| Compound | System | Theory | Remark | Result |
|---|---|---|---|---|
| near-interface V_As in a pseudomorphic In0.5Ga0.5As/InP(001) heterostructure | z = 0.8 Å into In0.5Ga0.5As, with z = 0 at interface 1, site surrounded by 1 Ga and 3 In nearest neighbours | HSE06 hybrid DFT | one site in one model; one charge is only metastable; not converged with the cell's size; this method missed its lab check; includes rebonding | Franck–Condon (vertical) charge transition level, -1 → -2, above the In0.5Ga0.5As valence band edge 1.23 eV; Franck-Condon shift in the final state of the -1 → -2 charge transition 0.13 eV; Franck–Condon (vertical) charge transition level, -2 → -1, above the In0.5Ga0.5As valence band edge 0.94 eV; Franck-Condon shift in the final state of the -2 → -1 charge transition 0.15 eV; ΔQ (-1/-2) 4.5 amu^½ Å |
| In vacancy near the interface of Al2O3 on cation-terminated In0.5Ga0.5As(001) | 6.4 Å into the In0.5Ga0.5As from interface 2, the lower cation-terminated (001) face of In0.5Ga0.5As against Al2O3, at a site bonded to 4 As | HSE06 hybrid DFT | one site in one model; a metastable level; the defect moves or rebonds away from this site; this method missed its lab check; includes rebonding | Franck–Condon (vertical) charge transition level, 0 → -1, above the In0.5Ga0.5As valence band edge 0.81 eV; Franck-Condon shift in the final state of the 0 → -1 charge transition 0.51 eV; Franck–Condon (vertical) charge transition level, -1 → 0, above the In0.5Ga0.5As valence band edge -0.16 eV; Franck-Condon shift in the final state of the -1 → 0 charge transition 0.47 eV; ΔQ (0/-1) 25.8 amu^½ Å |